Simulation summary

According to HSE06 hybrid DFT, the complex formed by a F atom occupying an O lattice site and an interstitial N atom in monoclinic hafnium(IV) oxide (charge +1, spin 1/2, on the O site with 3 Hf at a mean 2.08 Å, about C1 symmetry, nucleus: Hf with 6 O at 2.11 to 2.21 Å, 1 N at 2.20 Å and 1 F at 2.26 Å, 2.2 Å from the atom with the most spin) (remark: this charge is never the stable one; the isotropic part lacks core polarization) has an isotropic hyperfine coupling constant of ¹⁷⁷Hf of -12.8 MHz and a ¹⁷⁷Hf anisotropic hyperfine parameter b (A∥ = a + 2b) of 0.58 MHz.